Within vdW-DF3-opt2, TlBiO3 [R-3] is found to have a magnetic moment of 0.00 μB per atom.